According to HSE06@PBE, rock-salt SrS (space group Fm-3m) (at 1.5 GPa) has a calculated E$_{gap}$ of 3.50 eV. In the lab, SrS (face-centred cubic, Fm-3m) at ambient pressure shows a band gap of 4.3 eV.
At the DFT-r2SCAN level, InGa2AlO6 (space group R3) (-1.5% uniaxial strain along [0001]) shows a calculated E$_{gap}$ of 3.44 eV.